First-principles data

CH₃CH(CH₃)NCH₂ on Al/Co-terminated CoAl(110)
functional: rev-vdW-DF2
shortest adsorbate-to-substrate C–Co bond distance: 2.03 Å
shortest adsorbate-to-substrate C–Al bond distance: 2.48 Å
shortest adsorbate-to-substrate H–Co bond distance: 1.62 Å
shortest adsorbate-to-substrate N–Al bond distance: 1.97 Å
shortest adsorbate-to-substrate N–Co bond distance: 1.99 Å
C–H bond length in the adsorbate: 1.24 Å

CH₃C(CH₃)OH(ads) on Co(0001)
functional: rev-vdW-DF2
shortest adsorbate-to-substrate C–Co bond distance: 2.02 Å
shortest adsorbate-to-substrate O–Co bond distance: 2.10 Å
C–C bond distance in the adsorbate: 1.52 Å
C–O bond length in the adsorbate: 1.49 Å